{"compound": "orthorhombic CGaTi3", "space_group": "Cmcm", "system": "dilute-limit Ni incorporation", "method": "DFT (r2SCAN)", "heat of solution of Ni [eV]": -0.42, "heat of solution of Ni at saturation [eV]": 0.43, "change of volume by one atom of Ni [Å³]": -4.0}
{"compound": "MoB-type BW", "system": "dilute-limit Ni incorporation", "method": "DFT (r2SCAN)", "heat of solution of Ni [eV]": 0.27, "heat of solution of Ni at saturation [eV]": 1.08, "change of volume by one atom of Ni [Å³]": 6.1}
{"compound": "Cr2B", "space_group": "I4/mcm", "system": "dilute Ni solute", "method": "DFT (r2SCAN)", "heat of solution of Ni [eV]": 0.30, "heat of solution of Ni at saturation [eV]": 0.36, "change of volume by one atom of Ni [Å³]": -0.7}
{"compound": "orthorhombic Si4Ti5", "space_group": "Pnma", "system": "dilute-limit Ni incorporation", "method": "DFT (r2SCAN)", "heat of solution of Ni [eV]": -0.01, "heat of solution of Ni at saturation [eV]": 1.00, "change of volume by one atom of Ni [Å³]": -7.8}
{"compound": "orthorhombic Ge2Pt", "space_group": "Pnnm", "system": "dilute-limit Ni incorporation", "method": "DFT (r2SCAN)", "heat of solution of Ni [eV]": -0.21, "heat of solution of Ni at saturation [eV]": 0.32, "change of volume by one atom of Ni [Å³]": -6.1, "binding energy of Ni with a vacancy [eV]": 0.04}
{"compound": "Hf5N4", "space_group": "R-3m", "system": "dilute Ni solute", "method": "DFT (r2SCAN)", "heat of solution of Ni [eV]": 0.69, "heat of solution of Ni at saturation [eV]": 1.51, "change of volume by one atom of Ni [Å³]": 10.7}
{"compound": "rhombohedral ordered W0.875Mo0.125", "space_group": "R-3m", "system": "dilute-limit Ni incorporation", "method": "DFT (r2SCAN)", "heat of solution of Ni [eV]": 1.17, "heat of solution of Ni at saturation [eV]": 1.26, "change of volume by one atom of Ni [Å³]": -3.8}
{"compound": "Ta5NbC4", "space_group": "C2/m", "system": "dilute Ni solute", "method": "DFT (r2SCAN)", "heat of solution of Ni [eV]": 1.83, "heat of solution of Ni at saturation [eV]": 2.08, "change of volume by one atom of Ni [Å³]": -3.7}
{"compound": "Ti6GaC", "space_group": "R-3", "system": "dilute Ni solute", "method": "DFT (r2SCAN)", "heat of solution of Ni [eV]": -0.11, "heat of solution of Ni at saturation [eV]": 0.73, "change of volume by one atom of Ni [Å³]": -3.4}